Computed values

At the r²SCAN level, NbS (P-6m2) (at 600 K) (remark: metallic, and in good metals electrons carry most of the heat; by r2SCAN, their part is 40 W/(m K) at 300 K; the lattice part leaves out scattering by electrons, so may be too high) shows a phonon thermal conductivity along the a axis of 11 W/mK, a κph ∥ b of 11 W/mK and a lattice thermal conductivity along [001] of 16 W/mK.

At the r²SCAN+U level, rhombohedral CoGeF₆ (R-3, No. 148) (at 300 K) shows a κph of 6.4 W/mK, a κL (isotopically pure) of 6.4 W/mK, a phonon thermal conductivity for a grain size of 100 nm of 4.8 W/mK, a lattice contribution to the thermal diffusivity of 2.3 mm²/s, a volumetric heat capacity at constant volume of 2.80 MJ/(m³ K) and a heat-capacity-weighted anharmonic phonon linewidth as a percentage of frequency of 2.5.

According to r²SCAN, monoclinic Zn₂SiF₈ (C2/m, No. 12) (at 300 K) has a κph of 4.0 W/mK, a κL (isotopically pure) of 4.0 W/mK, a phonon thermal conductivity for a grain size of 100 nm of 3.1 W/mK, a lattice contribution to the thermal diffusivity of 1.3 mm²/s, a volumetric heat capacity at constant volume of 3.02 MJ/(m³ K) and a heat-capacity-weighted anharmonic phonon linewidth as a percentage of frequency of 4.4.

According to r²SCAN, KZn4AsP2 (R-3m) (at 300 K) has a κph of 1.6 W/mK, a κL (isotopically pure) of 1.6 W/mK, a phonon thermal conductivity for a grain size of 100 nm of 1.4 W/mK, a lattice contribution to the thermal diffusivity of 0.86 mm²/s, a volumetric heat capacity at constant volume of 1.89 MJ/(m³ K) and a heat-capacity-weighted anharmonic phonon linewidth as a percentage of frequency of 5.7.